Computed values

formula & case & theory & remark & energy of the final state relative to the neutral passivated site alone and a hole at the valence edge of Si0.75Ge0.25 [eV] \\
\hline
near-interfacial Ge DB with three back bonds to Si in a stack of SiO2 on strain-relaxed (001) Si0.75Ge0.25 & 0.5 Å into the Si0.75Ge0.25 from interface 2, total charge +1, reaction: Ge-H → bare Ge + H in a nearby bond & DFT-HSE06 & one path at one site in one model; the products have a lower arrangement; this method missed its lab check & 1.79 \\